| Formula | Symmetry | Case | Functional | Share of the mode's kinetic energy (on an N 1.54 Å from the defect's B) | Share of the mode's kinetic energy (on an N 1.53 Å from the defect's B, the higher in share of 2 such) | Share of the mode's kinetic energy (on an N 1.53 Å from the defect's B, the lower in share of 2 such) |
|---|---|---|---|---|---|---|
| wurtzite gallium nitride | P63mc, hexagonal | gallium-site boron, charge +1, C3v symmetry, local vibrational mode: the 2nd highest of 6, mostly of atoms other than the defect's B | r2SCAN | 0.32 | 0.31 | 0.30 |